DFT results

With transition-state theory on optB88-vdW//r2SCAN+rVV10, we obtain for the reaction Hf(NMe2)4 → C8H23HfN4* + H* (by C-H scission; Hf(NMe2)4 = tetrakis(dimethylamido)hafnium) at a full inhibitor layer of (dimethylamino)trimethylsilane (bound by SiMe3(NMe2) → SiC5H14N* + H*; 2.7 per nm²), less one molecule per cell, on bare Si-Co-Si-terminated CoSi2(111) surface (1.10 nm² slab cell, gas phase at 10 Pa) (remark: not checked against measurements; with estimated vibrations) an Arrhenius activation energy of the surface reaction starting from the adsorbed state at 250 °C of 1.69 eV, a log10 of the first-order rate constant for reaction of the adsorbed species, in s⁻¹, at 250 °C of -9.8, a log10(k_rev/s⁻¹) at 250 °C of 5.7 and a log10 of the reaction probability at 250 °C of -15.3. With transition-state theory on HSE06-D3(BJ)//r2SCAN+rVV10, we obtain for the reaction O-H* + Ru(tmm)(CO)3 → O-Ru(CO)3(tmm·H)* (Ru(tmm)(CO)3 = tricarbonyl(trimethylenemethane)ruthenium) on α-cristobalite SiO2(101) with 4.9 single silanols per nm² (1.63 nm² cell, gas at 10 Pa) (remark: r2SCAN+rVV10 missed its lab check on sticking probabilities; the saddle may be that of another motion) an Arrhenius activation energy of the surface reaction starting from the adsorbed state at 250 °C of 1.16 eV, a log10 of the first-order rate constant for reaction of the adsorbed species, in s⁻¹, at 250 °C of 0.4, a log10(k_rev/s⁻¹) at 250 °C of 1.7 and a log10 of the site-normalized forward reaction rate in s⁻¹ at 250 °C, treating the reaction as irreversible of -7.0.